Computed values

| Compound | Space group | Case | Theory | Remark | Net spin moment of the cell [μB] | Largest spin moment on one atom [μB] |
|---|---|---|---|---|---|---|
| CaV₂O₆ | C2/m | Te_V, 16.7% Te | r2SCAN | doubtful: the cell isn't fully relaxed | 1 | 0.161 |